DFT results

Li5NBr2 [Immm] | r2SCAN | strongest infrared line 584 cm-1 | strongest infrared line's intensity 692 km/mol | total infrared intensity 3061 km/mol | highest polar longitudinal frequency 687 cm-1
Ti2Sn3O10 [Cmm2] | r2SCAN | strongest infrared line 355 cm-1 | strongest infrared line's intensity 4706 km/mol | total infrared intensity 20224 km/mol | highest polar longitudinal frequency 781 cm-1
trigonal WMo2Se2S4 [P3m1] | r2SCAN+rVV10 and r2SCAN | strongest infrared line 294 cm-1 | strongest infrared line's intensity 97.7 km/mol | total infrared intensity 148 km/mol | highest polar longitudinal frequency 466 cm-1
BiO2 [Pmc21] | r2SCAN | strongest infrared line 246 cm-1 | strongest infrared line's intensity 830 km/mol | total infrared intensity 2461 km/mol | highest polar longitudinal frequency 648 cm-1
PtP2O6 [Pmna] | r2SCAN | strongest infrared line 1022 cm-1 | strongest infrared line's intensity 2601 km/mol | total infrared intensity 7159 km/mol | highest polar longitudinal frequency 1285 cm-1
tetragonal ZnAl2GeN4 [I-42m] | r2SCAN | strongest infrared line 670 cm-1 | strongest infrared line's intensity 3491 km/mol | total infrared intensity 7505 km/mol | highest polar longitudinal frequency 858 cm-1
rhombohedral CoSnO3 (cobalt metastannate) [R3c] | r2SCAN+U and PBEsol+U | strongest infrared line 402 cm-1 | strongest infrared line's intensity 1244 km/mol | total infrared intensity 3350 km/mol | highest polar longitudinal frequency 682 cm-1
rhombohedral FeSb3(PO4)6 [R3] | r2SCAN+U and HSE06 | strongest infrared line 1016 cm-1 | strongest infrared line's intensity 5825 km/mol | total infrared intensity 31204 km/mol | highest polar longitudinal frequency 1284 cm-1
CaY2HfO6 [R3] | r2SCAN | strongest infrared line 304 cm-1 | strongest infrared line's intensity 2743 km/mol | total infrared intensity 8915 km/mol | highest polar longitudinal frequency 652 cm-1
orthorhombic Cs2Ni3Se4 [Fmmm] | r2SCAN+rVV10 and r2SCAN | strongest infrared line 85 cm-1 | strongest infrared line's intensity 55.1 km/mol | total infrared intensity 195 km/mol | highest polar longitudinal frequency 302 cm-1
InB4O7 [Pmn21] | r2SCAN and HSE06 | strongest infrared line 739 cm-1 | strongest infrared line's intensity 1755 km/mol | total infrared intensity 13072 km/mol | highest polar longitudinal frequency 1320 cm-1
double perovskite Ba2ScSbO6 | r2SCAN | strongest infrared line 274 cm-1 | strongest infrared line's intensity 5318 km/mol | total infrared intensity 9661 km/mol | highest polar longitudinal frequency 704 cm-1
CuScS2 [C2/m] | r2SCAN | strongest infrared line 234 cm-1 | strongest infrared line's intensity 812 km/mol | total infrared intensity 2044 km/mol | highest polar longitudinal frequency 376 cm-1
orthorhombic NiMnO2(OH) [Cmc21] | r2SCAN+U and HSE06 | strongest infrared line 2911 cm-1 | strongest infrared line's intensity 3272 km/mol | total infrared intensity 6197 km/mol | highest polar longitudinal frequency 3030 cm-1
tetragonal SrAu2O4 [I41/a] | r2SCAN | strongest infrared line 608 cm-1 | strongest infrared line's intensity 1111 km/mol | total infrared intensity 2880 km/mol | highest polar longitudinal frequency 674 cm-1
monoclinic Rb2PuO2Cl4 [C2/m] | r2SCAN+rVV10 and HSE06 | strongest infrared line 947 cm-1 | strongest infrared line's intensity 532 km/mol | total infrared intensity 1270 km/mol | highest polar longitudinal frequency 971 cm-1
monoclinic Ag2FeSiS4 [Pc] | r2SCAN and HSE06 | strongest infrared line 495 cm-1 | strongest infrared line's intensity 662 km/mol | total infrared intensity 2598 km/mol | highest polar longitudinal frequency 531 cm-1
orthorhombic K2ReF8 (potassium octafluororhenate(VI)) [Pnma] | r2SCAN and HSE06 | strongest infrared line 571 cm-1 | strongest infrared line's intensity 412 km/mol | total infrared intensity 1894 km/mol | highest polar longitudinal frequency 649 cm-1
orthorhombic SrCu2O3 [Cmmm] | PBEsol+U | strongest infrared line 506 cm-1 | strongest infrared line's intensity 1192 km/mol | total infrared intensity 3244 km/mol | highest polar longitudinal frequency 655 cm-1
orthorhombic CsCdAuS2 [Cmme] | r2SCAN+rVV10 and r2SCAN | strongest infrared line 199 cm-1 | strongest infrared line's intensity 285 km/mol | total infrared intensity 794 km/mol | highest polar longitudinal frequency 342 cm-1
CdSc2Se4 [Fd-3m] | r2SCAN+rVV10 and r2SCAN | strongest infrared line 198 cm-1 | strongest infrared line's intensity 2508 km/mol | total infrared intensity 3066 km/mol | highest polar longitudinal frequency 302 cm-1
O3-type sodium chromite | r2SCAN+U and HSE06 | strongest infrared line 460 cm-1 | strongest infrared line's intensity 1768 km/mol | total infrared intensity 2146 km/mol | highest polar longitudinal frequency 688 cm-1
Ba4SnP4 [P42/nmc] | r2SCAN+rVV10 and r2SCAN | strongest infrared line 289 cm-1 | strongest infrared line's intensity 1398 km/mol | total infrared intensity 4827 km/mol | highest polar longitudinal frequency 327 cm-1
tetragonal AgGa5S8 [P-42m] | r2SCAN | strongest infrared line 296 cm-1 | strongest infrared line's intensity 906 km/mol | total infrared intensity 4112 km/mol | highest polar longitudinal frequency 396 cm-1